Calculated properties

We ran r2SCAN+rVV10 on polar orthorhombic (Pca21) ZrO$_{2}$ with Ga on 12.5% of the cation sites and compensating vacancies on 3.12% of the O sites (epitaxially strained to the (001) plane of the polar phase at 0% biaxial strain, in its own lowest-energy orientation, single Zr$_{28}$Ga$_{4}$O$_{62}$ SQS) (remark: the best-oriented polar phase is strongly distorted) and found that its effective coordination number of Ga is 5.1, its average first-shell bond length of Ga is 1.956 Å, its effective coordination number of Zr is 6.3, its average first-shell bond length of Zr is 2.129 Å, its effective coordination number of O is 3.2 and its average first-shell bond length of O is 2.105 Å.